First-principles data

| formula | space group | system | method | remark | result |
|---|---|---|---|---|---|
| Nb2WCN2 | P-6m2 | (11-20) surface, 4.4 Å film | PBEsol | - | work function φ 4.14 eV |
| Ba3Cu2Si4 | C2/m | - | r²SCAN+rVV10 | - | average DOS within approximately ±0.4 eV of the Fermi level 0.511 states/eV per atom |
| Pt3Ir2Co | Cmmm | - | r²SCAN+rVV10 | - | average DOS within approximately ±0.4 eV of the Fermi level 1.156 states/eV per atom; near-E_F spin polarization -8.33 %; largest on-site spin moment 2.237 Bohr magnetons |
| Hf6AlAs2 | P-62m | - | SevenNet-l3i5 (machine-learned potential) | without LO-TO splitting | highest phonon wavenumber at q = 0 (without LO–TO splitting) 348 1/cm |
| niobium diphosphide (NbP2) | C2/m | (1 1 0) slab, 9.0 Å thick film | PET-OMAD-S (machine-learned potential) | - | surface energy per unit area 1.64 J/m² |
| Hf3RhCu2Al3 | P31m | Ga_Al defect, 1-in-9 replacement | PBEsol | - | average DOS within approximately ±0.4 eV of the Fermi level 0.653 states/eV per atom |
| Ti7VSi8 | Pmmm | Al substituting for Si (next to 4 Si, 7 Ti and 1 V), 1 in 16 | HSE06 | - | average DOS within approximately ±0.4 eV of the Fermi level 0.454 states/eV per atom |
| CsLiTeCl6 | P312 | (11-20) slab, 9.9 Å thick film | HSE03 | - | electron affinity χ 4.69 eV |
| LaY2ScP4 | P2/m | neutral V_Sc defect, 32-atom simulation cell | r²SCAN | - | average DOS within approximately ±0.4 eV of the Fermi level 0.349 states/eV per atom |
| YPtZnAl2 | I4mm | (1 0 0) slab, 10.2 Å thick film | PBEsol | - | surface energy per unit area 1.55 J/m² |
| Ti3Nb2Al2 | R-3m | - | PBEsol | without LO-TO splitting | highest phonon wavenumber at q = 0 (without LO–TO splitting) 331 1/cm |
| HfZr4CN4 | Imm2 | (0 1 0) slab, 9.1 Å thick film | r²SCAN | - | surface energy per unit area 1.60 J/m² |
| MgInAlO4 | Cm | Cd_Al defect (4-fold site), 1-in-4 replacement | r²SCAN | - | a-axis length 10.47 Å; b-axis length 6.203 Å; c 6.075 Å; average bond length at the dopant site (4 nearest neighbors) 2.159 Å; relative variation of the volume per atom 4.544 % |
| TiCoAgAl | P4mm | neutral Al-on-Ag antisite, 32-atom cell, from the pure elements | r²SCAN | doubtful: the cells may be in different spin or electronic states, so their differences needn't come from the stated change | E_f -1.26 eV |
| PdHgRh2O6 | Cmmm | F_O defect (2-fold site), 1-in-18 replacement | r²SCAN+D3(BJ) | - | substitution energy -1.59 eV |
| TiRuRhAl | F-43m | (1 1 0) slab, 10.6 Å thick film | r²SCAN+rVV10 | - | calculated bandgap 0.00 eV |
| Au2AgZn | R-3m | - | PBEsol | - | average DOS within approximately ±0.2 eV of the Fermi level 0.255 states/eV per atom; average electron speed at the Fermi level 11.72 10⁵ m/s |
| B2 RhGa | Pm-3m | (1 1 0) slab, 8.5 Å thick film | WC | - | average DOS within approximately ±0.2 eV of the Fermi level 0.439 states/eV per atom |
| tetragonal double perovskite strontium zinc tungstate | - | (1 0 0) slab, 5.5 Å thick film | HSE12s | doubtful: it includes the strain energy of another functional's geometry | surface energy per unit area 0.92 J/m² |
| CuSe2Br | P21/c | - | r²SCAN+D3(BJ) | - | calculated largest energy gap near the Fermi level 0.832 eV; calculated energy separation between the highest filled and lowest empty states 0.832 eV |
| ordered K0.25Na1.75O | Imm2 | - | SevenNet-0+D3(BJ) (machine-learned potential) | - | ω_max(Γ) of the simulation cell 389.1 1/cm; formation energy referenced to the P42/mnm phases of K2O and Na2O 15.27 meV per atom |
| TaPd | P4/nmm | Pb substituting for Ta, 1 in 16 | HSE06 | - | substitution energy 1.24 eV |
| ordered In0.4Al0.6P0.8Sb0.2 | R3m | (11-20) slab, 6.1 Å thick film | TASK | - | calculated bandgap 0.85 eV |
| PtAu4 | I4/m | (1 0 1) slab, 6.9 Å thick film | AM05 | - | average DOS within approximately ±0.2 eV of the Fermi level 0.333 states/eV per atom |